{"compound": "OH-terminated β-Ga2O3(010) with 5.8 terminal and 5.8 bridging hydroxyls per nm²", "system": "C atom (in CH2Ga; bonded to 2 H and Ga, and to Ga of the surface) of the adsorbed product of the step O-GaMe2* → O-Ga(CH2)* + CH4 (earlier: GaMe3 binds at O-H and loses Me as CH4), adsorption density 0.73 nm⁻²", "method": "HSE06 ΔSCF on r2SCAN+rVV10 geometries", "remark": "not checked against measurements; the product may have lower forms", "C 1s core-level shift (CLS) referenced to C with 3 H and one Ga as bonded neighbors in the free TMGa molecule [eV]": -1.31}
{"compound": "NbAl3", "space_group": "I4/mmm", "system": "Cl trapped at a vacancy of Al, the lowest of the inequivalent Al sites, Cl next to 4 Nb and 8 Al, including the vacancy's formation, Cl taken from HCl with release of H2, removed Al referred to the pure element", "method": "RPBE on rescaled r2SCAN geometries", "remark": "not checked against measurements", "heat of solution without zero-point correction [eV]": 4.10, "dissolution energy with r2SCAN zero-point correction [eV]": 4.08}
{"compound": "Mo diffusion along the coincidence interface of Ru(0001) with O-terminated α-quartz SiO2(0001)", "system": "domain-matched at 13:4 surface unit cells, 13.9° twist, SiO2 carrying strains of -0.9% and -0.9%", "method": "RPBE", "remark": "the same calculation in r2SCAN missed its lab check; an idealized interface; a lower path may exist", "Ea along [2-1-10], with any defect formation energy included [eV]": 3.02, "Ea along [01-10], with any defect formation energy included [eV]": 3.02}
{"compound": "AlSb", "space_group": "F-43m", "system": "vacancy on Sb's site, charge +1, no free-carrier scattering, 1e20 defects/cm³", "method": "r2SCAN + T-matrix and Boltzmann transport", "remark": "this method missed its lab check on dopants that give free carriers; the defect's scattering is probably a little low; a lower structure may have been missed; this charge state may not be the stable one", "mean defect-induced phonon scattering rate at 0.5 THz [ns⁻¹]": 0.44, "mean defect-induced phonon scattering rate at 1 THz [ns⁻¹]": 10, "mean defect-induced phonon scattering rate at 1.5 THz [ns⁻¹]": 96, "mean defect-induced phonon scattering rate at 2 THz [ns⁻¹]": 99, "mean defect-induced phonon scattering rate at 3 THz [ns⁻¹]": 120}
{"compound": "gas-phase conversion of Hf(CH3O)4 to Hf(CH3O)3Br via protonolysis by HBr with release of CH3OH", "method": "r2SCAN-D4 on a saddle from the learned potential OrbMol-v2", "remark": "not checked against measurements; DFT didn't confirm this saddle", "singlet TS electronic energy with respect to the isolated reactants [kJ mol⁻¹]": -36.7}
{"compound": "NbSi2", "space_group": "P6_222", "system": "vacancy-mediated migration of rhenium, substitutional on the Nb site, paired with a Nb vacancy, chemical potentials limited by the elemental phases or spontaneous vacancy formation, competing compounds neglected", "method": "RPBE on r2SCAN geometries", "remark": "the same calculation in r2SCAN missed its lab check; diffusion in real samples may be far faster", "Q with thermal equilibrium vacancies (Nb-rich limit) [eV]": 8.25, "Q with thermal equilibrium vacancies (Si-rich limit) [eV]": 6.67}
{"compound": "polar Pca2₁ phase of ZrO2 with 3.12 cat.% Y and Cl on 1.56% of anion sites", "system": "zero stress, one Zr31YO63Cl special quasirandom structure (SQS)", "method": "HSE06 on r2SCAN+rVV10 geometries", "remark": "not checked against measurements", "calculated energy band gap (counting any defect levels) [eV]": 5.36}
{"compound": "BAs", "space_group": "F-43m", "system": "Ge_B at the As core of the 30° Shockley partial dislocation, Burgers vector 1/6⟨112⟩, line along ⟨110⟩, glide plane (111), core structure: glide set, with its core atoms paired along the line, one defect per 13.5 Å of line", "method": "r²SCAN", "remark": "this method missed its lab check in Si; the clean dislocation would itself be charged; includes the potential of a charged line, which depends on the cell", "binding energy to the dislocation (positive = attractive) for a mid-gap Fermi level, charge state -1 at the core and +1 in the bulk [eV]": 0.90}
{"compound": "gaseous Hf(OMe)4(NMe3)", "system": "name: tetramethoxo(trimethylamine)hafnium", "method": "B2GP-PLYP-D3(BJ)//ωB97X-D3(BJ)", "remark": "not checked against measurements", "ionization energy without geometry relaxation [eV]": 9.07, "adiabatic IE to a weakly bound cationic complex of fragments [eV]": 7.76}
{"compound": "H3O⁺-assisted cleavage of the Si–N bond by HF in water for the Si(NH2)3-N(CH3)SiH3 cluster model of SiCN", "system": "with 3 extra water molecules treated explicitly, 1 mol L⁻¹ preassembled etchant, via an associative pathway", "method": "r2SCAN-D4/SMD//B3LYP-D4", "remark": "this method missed its lab check", "free-energy difference at 25 °C (first intermediate, an adduct, minus separated reactants) [kJ mol⁻¹]": -53.8, "Gibbs free energy change from the isolated reactants to the second transition state (involving 2 H transfers) at 25 °C [kJ mol⁻¹]": -56.5, "relative Gibbs energy of the adduct INT2 (25 °C, separated reactants as zero) [kJ mol⁻¹]": -100.6, "Gibbs free energy of the third intermediate (adduct) relative to the separated reactants at 25 °C [kJ mol⁻¹]": -99.3}
{"compound": "the reaction SiHF2* → SiHF* + F* on Pt(111)", "method": "rev-vdW-DF2", "fluorine-silicon distance in the activated complex (bond being broken) [Å]": 2.38, "transition-state imaginary-mode wavenumber with immobile slab atoms, sign dropped [1/cm]": 176, "net charge on the adsorbate at the saddle point (Bader partitioning) [e]": 0.38, "zero-point energy correction to the forward activation energy [eV]": -0.05}
{"compound": "bare Ir(111) surface", "system": "ordered monolayer of the thiol C7H8S (R-SH → RS* + ½ H2, R = benzyl), Γ = 4.49 molecules nm⁻², 2/cell", "method": "rev-vdW-DF2", "remark": "this kind of calculation missed its lab check", "monolayer height, measured from the uncoated surface's highest atom to the molecules' highest atom with H omitted [Å]": 7.1}
{"compound": "free-standing (111) slab of polar orthorhombic (Pca21) Hf0.5Zr0.5O2 with 5 cation layers", "system": "polar axis c, Hf and Zr in alternate planes, with 1 × (O replaced by N on the positive face and H⁺ added on the negative face) per 45 Å² cell", "method": "LDA on r2SCAN+rVV10 geometries", "remark": "not checked against measurements", "ΔE per added surface charge pair vs. the bare slab (NH3 consumed, H2O released, ΔE < 0 is favorable) [eV]": 0.444}
{"compound": "alpha-quartz SiO2", "space_group": "P3_221", "system": "nearest-neighbor C_Si–Zr_Si pair, lowest-energy structure taken separately for each charge", "method": "DD-r2SCAN", "remark": "not checked against measurements", "trap level Et − Ev (+1/0) [eV]": 3.01, "pressure coefficient of the (+1/0) charge transition level with respect to the valence band edge [meV/GPa]": -126, "rate of change with pressure of EC − ET for the (+1/0) level [meV/GPa]": 255}
{"compound": "Si4O5N2/Si(001) stack", "system": "Si atom (bonded to 4 Si at 2.37 to 2.43 Å; 2.9 Å from the defect's centre; 2.1 Å into the Si from the interface) at interstitial H (charge -1; 1.0 Å into the Si from the interface) in a stack", "method": "HSE06 ΔSCF", "remark": "atoms' shifts narrowly missed their lab check; one small model of the interface; a bond of the stack has broken; the frozen core made Si's shifts 12% too large in test molecules", "Si 2p core-level shift relative to the mean binding energy inside defect-free Si [eV]": -0.44}
{"compound": "amorphous In-Zn-O with In:Zn = 1:5", "system": "In atom (neighbours O at 2.02, 2.08, 2.20, 2.24, 2.26 and 2.49 Å; nearest metal Zn at 2.85 Å; 2.74 Å from the defect) at interstitial H (charge +1; as a hydroxyl; nearest metals Zn at 2.4 Å, Zn at 2.4 Å, Zn at 2.6 Å, Zn at 2.6 Å and In at 2.7 Å)", "method": "HSE06 ΔSCF on r2SCAN geometries", "remark": "not checked against measurements; a learned potential made the glass; without the cell's charged background, about 0.2 eV higher per unit of positive charge", "In 3d XPS binding energy shift vs. the mean over In atoms in the defect-free film [eV]": -0.14}